Crystal & Symmetry & System & Method & Remark & Result \\
\hline
Au3CoTi4 & P4/mmm & - & r²SCAN & doubtful & magnetic moment 0.50 μB/atom \\
Pd3FeB4 & Pmm2 & spins parallel & GGA-PBEsol & - & magnetic moment 0.15 μB/atom \\
RhSeSO8 & Cm & - & rev-vdW-DF2 & - & magnetic moment 0.09 μB/atom \\
AlCoRuZr & F-43m & - & MACE-MPA-0 (machine-learned potential) & - & volume 14.8 Å³/atom \\